Simulation summary

When a Pca2_1 ZrO2 (001) slab in vacuum (6 cation layers) (polar axis: c, cell: 1x2 (53 Å²), adsorbates per cell: 2 each of OH⁻ (positive face) and H⁺ (negative face), dopants per cell: 1 Sr on Zr sites (middle layers), O vacancies per cell: 1) is calculated with r2SCAN+rVV10 (remark: not checked against measurements), the dopant solution energy (rocksalt SrO consumed, monoclinic ZrO2 formed) is 0.189 eV per Sr.

We ran LDA on r2SCAN+rVV10 geometries on an isolated slab with 6 metal-atom layers built from bulk P42/nmc Hf0.5Zr0.5O2 in the (101) orientation (indexed on a 3.6 × 3.6 × 5.2 Å cell, Hf and Zr in alternate planes, bare, doped with 1 Sr for Hf and 1 O vacancy per 45 Å² cell, dopants in the outermost cation layer) (remark: not checked against measurements; the doped film is only metastable) and found that its dopant solution energy (rocksalt SrO consumed, monoclinic HfO2 formed) is -1.885 eV per Sr and its change in vacuum-level discontinuity on dopant incorporation (surface near the dopants minus remote surface) is -0.32 eV.